Computed values

SrTaNiAs2 in F222, No. 22; DFT-r2SCAN; calculated bandgap: 0.00 eV
Hf3Zn2 in P4/mmm, (110) surface, 4.6 Å film; r2SCAN+SOC; calculated bandgap: 0.00 eV
Ba2Zn, (110) thin film, about 12 Å thick, with Sr for the outermost Ba; HSE12; calculated bandgap: 0.00 eV
Rb2PdSSe in Imm2, No. 44, (100) surface plane, 7.4 Å film; DFT-HSE06; calculated bandgap: 1.08 eV
ScZrGa4 in Imm2, No. 44, (010) surface plane, 13.1 Å film; DFT-HSE06; calculated bandgap: 0.00 eV
Cs2SnCl4Br2 in I4/mmm, No. 139, (100) surface plane, 3.8 Å film; DFT (LDA); calculated bandgap: 2.48 eV
TiV2 in I4/mmm, No. 139, (110) surface plane, 6.4 Å film; HSEsol; calculated bandgap: 0.00 eV
Cr3Pd7 in C2/m, No. 12; DFT-r2SCAN (remark: not the ground state); calculated bandgap: 0.00 eV
Zr2SSe3 in Pmn21, sheet, 1 layer; HSE06+D3; calculated bandgap: 1.26 eV
ScAgSnS3 in Cmcm, No. 63, (010) surface plane, 13.7 Å film; DFT-HSE06; calculated bandgap: 1.51 eV
Cu4Mg2SiGeS8 in Amm2, No. 38; MN12-SX; calculated bandgap: 2.16 eV
Ti5WGe2Si2 in Cmmm, No. 65, (010) surface plane, 8.7 Å film; DFT-PBEsol; calculated bandgap: 0.00 eV
Ta2NbRu3GeSi2 in Amm2; N12; calculated bandgap: 0.00 eV
Ba4AgGe in C2/c, (001) surface, 6.2 Å film; DFT-r2SCAN; calculated bandgap: 0.00 eV
Fe3Pt2Pd in P4/mmm; DFT-HSE06; calculated bandgap: 0.00 eV
Sc2IrCoGa4 in Amm2; DFT-PBEsol; calculated bandgap: 0.00 eV
InGaAsP in P1, No. 1; r2SCANh; calculated bandgap: 1.52 eV
GaNbO4 in I4_1md, No. 109, (110) surface plane, 7.0 Å film; vdW-DF3-opt2; calculated bandgap: 3.04 eV
Ru2RhAl3 in P4/mmm, No. 123, (110) surface plane, 6.3 Å film; DFT-HSE06; calculated bandgap: 0.00 eV
La2SbSe in R-3m, No. 166, (11-20) surface plane, 8.9 Å film; DFT-HSE06; calculated bandgap: 0.00 eV
Zr2TiO6 in P4_2/mnm, No. 136, (100) surface plane, 9.5 Å film; r2SCAN+D3(BJ)-ATM; calculated bandgap: 3.38 eV
Cd2ZnTe3 in C2, No. 5, (100) surface plane, 13.5 Å film; DFT-r2SCAN; calculated bandgap: 1.76 eV
TiMo2 in I4/mmm, No. 139, (110) surface plane, 4.4 Å film; DFT-HSE06; calculated bandgap: 0.00 eV
PtAs in P6_3/mmc, No. 194, (10-10) surface plane, 6.7 Å film; HISS; calculated bandgap: 0.00 eV
CsScGeBr6 in P312, No. 149, (11-20) surface plane, 7.0 Å film; DFT-HSE06; calculated bandgap: 4.28 eV
GaSb, (100) thin film, about 14 Å thick, with Bi for the outermost Sb; DFT-HSE06; calculated bandgap: 0.00 eV
CrSi in P4/nmm, No. 129, (110) surface plane, 10.6 Å film; HISS; calculated bandgap: 0.00 eV; vs measured: bulk CrSi (P213): band gap 0 eV (metallic, no gap)
Sc3SiSe, (100) thin film, about 15 Å thick (on the ordered crystal's own axes), with Ga for the outermost Sc; HISS; calculated bandgap: 0.00 eV
LuSeO3Cl in Pnma, No. 62; HISS; calculated bandgap: 6.88 eV
Ca3MgLa2Pt4 in C222, No. 21; SCAN+rVV10; calculated bandgap: 0.00 eV
Ir4Ru in I4/m, No. 87; BEEF-vdW; calculated bandgap: 0.00 eV
PdNiCu2 in R-3m, No. 166, (11-20) surface plane, 5.2 Å film; HSEsol; calculated bandgap: 0.00 eV